{"compound": "tetragonal Ni6SnSb (nickel tin antimonide)", "space_group": "P4/mmm", "method": "r²SCAN", "states at Fermi level with spin-orbit coupling [per eV per atom]": 0.45}
{"compound": "orthorhombic HfAgAu2 intermetallic", "space_group": "Pmmn", "method": "r²SCAN", "states at Fermi level with spin-orbit coupling [per eV per atom]": 0.40}